HSE06 ΔSCF on r2SCAN+rVV10 geometries gives an O atom (in C2H3O2; bonded to C, and to Mg of the surface; accepting an H bond from O; one of 2 alike) of reacted acetic acid (split into C2H3O2 (on Mg) and H (on O)) on bare MgO(100) (coverage 0.71 per nm²) (remark: not checked against measurements; other products may be lower) an O 1s BE shift (reference: O attached to C in AcOH vapor) of -2.23 eV.

transition-state theory on r2SCAN+rVV10 gives the reaction O-SiH2(NHtBu)* + H2O → O-SiH2(OH)* + tBuNH2 (co-reactant's ligand exchange; following O-H* + SiH2(NHtBu)2 → O-SiH2(NHtBu)* + tBuNH2; the grafted Si is bonded to one O of the surface) on amorphous InGaZnO4 with 6.9 OH per nm² (1.16 nm² cell) (remark: this method missed its lab check on barriers; one patch of a glass that a learned potential made) a log10 of the number of barrier crossings per second per free site from the gas at 1 Torr, 100 °C of 4.4, a log10 of the number of barrier crossings per second per free site from the gas at 1 Torr, 200 °C of 3.7, a log10 of the number of barrier crossings per second per free site from the gas at 1 Torr, 300 °C of 3.3, a log10 of the number of barrier crossings per second per free site from the gas at 1 Torr, 400 °C of 3.0, a log10 of the rate coefficient in s⁻¹ for crossing the barrier out of the adsorbed state at 100 °C of 6.8 and a log10 of the rate coefficient in s⁻¹ for crossing the barrier out of the adsorbed state at 200 °C of 8.0.

rev-vdW-DF2 gives cyclo-CH₂CH₂CH₂CH₂CH₂_ads at the Ir(111) surface (remark: this method missed its lab check on binding energies) a harmonic free energy of adsorption at 10 Pa and 200 °C of 0.51 eV, a harmonic free energy of adsorption at 10 Pa and 300 °C of 0.76 eV and a harmonic free energy of adsorption at 10 Pa and 400 °C of 1.00 eV.

CCSD(T)//ωB97X-D3(BJ) predicts that the gas-phase ion-pair formation e⁻ + B(SH)3 → B(SH)2⁺ + SH⁻ + e⁻ (remark: not checked against measurements) has a 0 K thermochemical threshold energy of 8.98 eV.

B2GP-PLYP-D3(BJ)//ωB97X-D3(BJ) predicts that the gas-phase dissociative ionization e⁻ + SiHMe2Cl → SiHMe2⁺ + Cl + 2 e⁻ (remark: not checked against measurements) has a 0 K thermochemical threshold energy of 11.54 eV.

PBE0-D3(BJ)//ωB97X-D3(BJ) predicts that the gas-phase dissociative ionization e⁻ + InH3(NMe3) → InH2(NMe3)⁺ + H + 2 e⁻ (remark: not checked against measurements) has a 0 K thermochemical threshold energy of 8.47 eV.

PBE0-D3(BJ)//ωB97X-D3(BJ) gives the product complex of the gas-phase protolysis RuCp2 + CH3OH → Ru(CH3O)Cp + CpH (total electron spin 0) (remark: not checked against measurements) a H(298 K) − ΣH(free reactants, 298 K) of 141.9 kJ mol⁻¹.

r2SCAN predicts that substitutional F on the O site in amorphous In-Ga-O (In:Ga = 2:1) (fluoride-type F with three In nearest neighbors (2.21, 2.23, 2.28 Å), defect in the +1 state) (remark: a learned potential made the glass) has a highest local vibrational mode frequency of the defect (harmonic, frozen host) of 358 cm-1 and an atoms-in-molecules (AIM) charge on that fluorine atom of -0.80 e.

ωB97M-V/SMD//B3LYP-D4 predicts that the aqueous reaction HF + Si(OH)3(CH2NH2) → CH3(NH2) + SiF(OH)3 (undissociated molecules at 1 mol/L in pure water, no explicit solvent) (remark: checked against only a few measurements; the continuum hydrates HF too weakly) has a ΔG of reaction (25 °C) of -152.2 kJ mol⁻¹ and an electronic reaction energy of -147.4 kJ mol⁻¹.

r2SCAN-D4//ωB97X-D3(BJ) gives the gas-phase ion-pair formation e⁻ + GeF2Br → GeFBr⁺ + F⁻ + e⁻ (remark: not checked against measurements) a 0 K thermochemical threshold energy of 10.25 eV.

B2GP-PLYP-D3(BJ)//ωB97X-D3(BJ) predicts that the unimolecular decomposition of TaF₃(NH₂)(g) to TaF₂(NH₂)(g) and F(g) (remark: not checked against measurements) has a D_0 of 5.75 eV.

rev-vdW-DF2 predicts that the reaction Cu(P(CH3)3)(Cp)* → Cu(Cp)* + P(CH3)3* on Al-terminated θ-CuAl2(001) (remark: this method missed its lab check) has an Ea from the adsorbed reactant of 0.35 eV and an ETS relative to the gas-phase reactant of -1.41 eV.

rev-vdW-DF2 gives MoCp(CO)2 adsorbed on Mo(110) a nearest-neighbour distance from adsorbate Mo to surface Mo of 2.60 Å, a nearest-neighbour C_ads–Mo_surf distance of 2.15 Å, a nearest-neighbour O_ads–Mo_surf distance of 2.14 Å, a longest Mo–C bond in the adsorbed species of 2.37 Å, a C-C bond length of the adsorbed species of 1.43 Å and a carbon–oxygen bond length in the adsorbate of 1.36 Å.

PBE0-D3(BJ)//ωB97X-D3(BJ) gives the gas-phase dissociation SiMe2(iBu) → SiMe2 + iBu (remark: not checked against measurements) a D_0 of 2.69 eV.

HSE06 at r2SCAN's lattice predicts that a H interstitial complexed with a substitutional Pd impurity (Hᵢ–Pd_Si) in silicon (charge 0, C1 symmetry, local vibrational mode: the highest of 2, mainly a stretch of Pd-H) has a harmonic vibrational frequency (64-site supercell, single k-point) of 1641 cm-1.

ωB97M-V//ωB97X-D3(BJ) gives the gas-phase dissociation BF3(PMe3)⁺ (in loosely held pieces) → BF2(PMe3) + F⁺ (remark: not checked against measurements) a 0 K dissociation energy of 16.10 eV.

DD-RSH-CAM predicts that interstitial B in 2H-MoTe2 (space group P63/mmc) (remark: a lower state may be missing; a charge may not be stable; this method missed its lab check on levels) has a zero-phonon line (ZPL) for electron capture at q = +1 of 0.60 eV, a reorganization energy for electron capture by the q = +1 defect of 0.19 eV, an average phonon energy for electron capture in charge state +1 of 23 meV, a S (Huang–Rhys, lower bound) for e⁻ capture at q = +1 of 8.3, a classical activation energy for non-radiative electron capture by a centre of charge +1 of 0.21 eV and a peak emission energy Eem for electron capture at charge +1 (if radiative) of 0.41 eV.

harmonic transition-state theory on r2SCAN+rVV10//rev-vdW-DF2 predicts that the elementary step RuH₂(PF₃)* + * → RuH₂* + PF₃* on Ru(0001) (remark: the same calculation in rev-vdW-DF2 missed its lab check on barriers; an earlier saddle may be higher) has a log10 of the forward rate constant in s⁻¹ at 200 °C of 10.9, a log10 of the forward rate constant in s⁻¹ at 300 °C of 11.2, a log10 of the forward rate constant in s⁻¹ at 400 °C of 11.3 and a log10 kb (s⁻¹ per site, unit coverages) at 300 °C of 7.3.

HSE06 predicts that a Si dangling bond (backed by three Si, a centre of the Pb family) near the interface of Si(110)/SiO₂ system (0.9 Å on the silicon side of interface no. 2) (remark: one site in one model; this method failed its lab check) has a (+1/0) charge transition level above the Si VBM of 0.16 eV, an Ec − E(+1/0), Si of 0.97 eV, a +1/0 CTL referenced to the VBM of amorphous SiO₂ of 3.75 eV, an Ec − E(+1/0), amorphous SiO₂ of 3.72 eV, a (0/-1) charge transition level above the Si VBM of 1.13 eV and an Ec − E(0/-1), Si of 0.00 eV.

PBE0-D3(BJ)//ωB97X-D3(BJ) gives the electron-induced loss of a singly charged hydrogen cation from gas-phase P(O)H leaving neutral PO and 2 free electrons (remark: not checked against measurements) a 0 K thermochemical threshold energy of 16.32 eV.

RPBE on r2SCAN geometries gives substitutional Zn on the N site (Zn_N) in tungsten mononitride (space group Pm3̄m) (remark: not checked against measurements) a dissolution energy of Zn with bulk Zn and N₂ as reference states of 2.99 eV.

r2SCAN+rVV10 predicts that vacant O site near the boundary between non-crystalline ZrO₂ and non-crystalline SiO₂ (5.4 Å into the amorphous SiO2 from interface 1, total charge 0, reaction: Si-Si + H2 → Si-H + H-Si) (remark: one path at one site in one model; may include a change elsewhere in the stack; not checked against measurements) has a forward activation energy of 2.38 eV, a barrier height for the reverse reaction of 2.29 eV and a reaction energy ΔEr (EFS − EIS) of 0.09 eV.

r2SCAN on r2SCAN+rVV10 geometries gives adsorbed atomic Cl on bare (110) face of RuAl (1.00 nm⁻² coverage) a work function (WF) of the surface with the adsorbed species of 4.82 eV.

PBEsol on r2SCAN+rVV10 geometries predicts that an isolated slab with 8 metal-atom layers built from bulk P42/nmc ZrO₂ in the (112) orientation (orientation given for a 3.6 × 3.6 × 5.2 Å bulk cell, each surface carrying 1 adsorbed H₂O per 37 Å²) (remark: not checked against measurements; it may have no barrier to the lower form; sensitive to the arrangement of H; only metastable) has a magnitude of the vacuum-level offset between the two faces of 0.01 eV.

scalar-relativistic Hartree-Fock gives a single gas-phase pair of neutral Rb and Nb atoms (lowest-energy state found, with respect to the isolated atoms) (remark: not checked against measurements) a pair potential V(r) at r = 2.2 Å of 3.240 eV, a pair potential V(r) at r = 2.4 Å of 1.978 eV, a pair potential V(r) at r = 2.6 Å of 1.300 eV and a pair potential V(r) at r = 2.8 Å of 0.851 eV.

r2SCAN+rVV10 predicts that SiH3(NMe2) adsorbed on fluorinated anatase TiO2(101), with 5.2 terminal F and 5.2 bridging F per nm² (molecularly adsorbed at 0.86 per nm²) (remark: the gap nearly closes, so it's sensitive to the cell and method) has a net charge of the adsorbed species by Bader partitioning of 0.44 e, an adsorbate-induced shift of the vacuum level of -1.32 eV and an adsorbate magnetic moment, Hirshfeld spin analysis, magnitude of 0.41 μB.

HSE06+rVV10 on r2SCAN+rVV10 geometries predicts that one Pb atom on free-standing monolayer 1H-WSe2 with one W vacancy (remark: not checked against measurements; assumes that the spin changes freely; leaving the opening costs more) has a permeation barrier across the sheet, referenced to the lowest-energy site of 1.65 eV.

PBE0-D3(BJ)//ωB97X-D3(BJ) predicts that gaseous TiCl2Br (name: bromodichlorotitanium) has an IE_v of 9.11 eV.

HSE06 predicts that a vacancy of N in β-Si3N4 (space group P63/m) (charge 0, spin 1/2, on the N site with 3 Si at a mean 1.73 Å, about Cs symmetry, nucleus: Si with 3 N at 1.76 to 1.80 Å, 3.02 Å from the atom with the most spin) (remark: the isotropic part lacks core polarization) has an eigenvalue of A(²⁹Si) closest to zero of -147 MHz, a median-magnitude eigenvalue of A(²⁹Si) of -151 MHz and a largest-magnitude principal component of A(²⁹Si) of -184 MHz.

LAK on r2SCAN geometries predicts that an O atom (bonded to 1 In and 2 Zn; 3.97 Å from the defect) at interstitial H (charge +1; as a hydroxyl; nearest metals Zn at 2.4 Å, Zn at 2.6 Å, Zn at 2.9 Å, In at 2.9 Å and In at 3.4 Å) in amorphous indium gallium zinc oxide with an atomic ratio of In:Ga:Zn = 1:1:2 (remark: such values missed their lab check; a learned potential made the glass) has a C_Q(¹⁷O) of 4.70 MHz.

PBE0-D3(BJ) gives the gas-phase reaction [Ga(SMe)3]2 → 2 Ga(SMe)3 (remark: not checked against measurements) a dissociation enthalpy (T = 298 K) of 133.2 kJ mol⁻¹ and an entropy of reaction at 298 K and 1 bar of 209 J/(mol K).

ωB97M-V//ωB97X-D3(BJ) predicts that the gas-phase dissociative ionization e⁻ + SiHF3 → SiHF2⁺ + F + 2 e⁻ (remark: not checked against measurements) has a 0 K thermochemical threshold energy of 15.27 eV.